Zn2Ca3Ge3 in No. 63 by r2SCAN meta-GGA -> average volume per atom 22.9 A^3/atom
CoMo2B2 in No. 71 by r2SCAN meta-GGA -> average volume per atom 10.1 A^3/atom
PrGeO in No. 166 by r²SCAN+rVV10 -> average volume per atom 19.6 A^3/atom
IrTiZr in No. 107 by r2SCAN meta-GGA -> average volume per atom 17.3 A^3/atom